{"formula": "Hg4Pb4SSe7", "sg": "P3m1", "xc": "PET-MAD-S 1.6 (machine-learned potential)", "volume per atom [Å^3/atom]": 29.8}
{"formula": "AuCs2O4Pd", "sg": "Amm2", "xc": "SevenNet-l3i5 (machine-learned potential)", "volume per atom [Å^3/atom]": 24.9}
{"formula": "IrPt", "sg": "I41/amd", "xc": "PET-MAD-S 1.6 (machine-learned potential)", "volume per atom [Å^3/atom]": 14.7}
{"formula": "AgF2LiSr2Te2", "sg": "P-4m2", "xc": "PET-MAD-S 1.6 (machine-learned potential)", "volume per atom [Å^3/atom]": 22.5}